Ti-In compound Ti₃In (I4/mmm, tetragonal) by DFT-PBEsol => density of states within about 0.2 eV of the Fermi energy 0.955 states/eV per atom, average Fermi velocity 2.397 10⁵ m/s
RbZnBi (P-6m2) by DFT-PBEsol => density of states within about 0.2 eV of the Fermi energy 0.059 states/eV per atom, VRH shear modulus G 14.25 GPa, Young's modulus E in the Hill approximation 35.50 GPa, C11 64.58 GPa, C12 25.95 GPa, C13 5.08 GPa
Ti2S2SeTe (P3m1) by DFT (LDA) => density of states within about 0.2 eV of the Fermi energy 0.384 states/eV per atom
Co-Zn-Al compound CoZn₂Al₆ (P-62m, hexagonal) by DFT-r2SCAN => density of states within about 0.2 eV of the Fermi energy 0.384 states/eV per atom
Si₂TiS₃Se₃ (P3m1, trigonal) by rVV10 => density of states within about 0.2 eV of the Fermi energy 0.103 states/eV per atom, VRH shear modulus G 24.73 GPa, Young's modulus E in the Hill approximation 61.86 GPa, C11 141.6 GPa, C12 38.31 GPa, C13 12.76 GPa
cadmium boride (Cd₂B) (P-3m1, trigonal), on the lattice of Mg2B by DFT (LDA) => density of states within about 0.2 eV of the Fermi energy 0.314 states/eV per atom
tantalum palladium phosphide (TaPd₂P₂) (P-3m1, trigonal), on the lattice of ZrPd2P2 by DFT-PBEsol => density of states within about 0.2 eV of the Fermi energy 0.521 states/eV per atom, Drude ħω_p (rms average over x, y and z) 4.814 eV, in-plane Drude plasma frequency 4.634 eV, ω_p ∥ c 5.155 eV, direction-averaged ρλ 11.91 10⁻¹⁶ Ω m², ρ_0λ within the basal plane 12.55 10⁻¹⁶ Ω m²
rutile tantalum dioxide by mBEEF => density of states within about 0.2 eV of the Fermi energy 0.373 states/eV per atom
La-Ca-Au-Ag compound LaCaAuAg (F-43m, cubic), on the lattice of SrCaAuAg by WC => density of states within about 0.2 eV of the Fermi energy 0.784 states/eV per atom, average Fermi velocity 4.346 10⁵ m/s
V-Cr-Ir-Co compound VCrIr₃Co₃ (P-6m2, hexagonal) by DFT (LDA) => density of states within about 0.2 eV of the Fermi energy 0.957 states/eV per atom, max. atomic spin moment m_s 0.002 Bohr magnetons, spin polarization ratio near the Fermi energy -4.39 %
BaOsO3 (Pm-3m), at 12 GPa by DFT-HSE06 => density of states within about 0.2 eV of the Fermi energy 0.624 states/eV per atom
Zr-Fe-Ir-In compound ZrFeIrIn (F-43m, cubic) by DFT-PBEsol => density of states within about 0.2 eV of the Fermi energy 0.256 states/eV per atom, average Fermi velocity 2.394 10⁵ m/s, VRH shear modulus G 91.37 GPa, Young's modulus E in the Hill approximation 237.4 GPa, C11 293.1 GPa, C12 148.4 GPa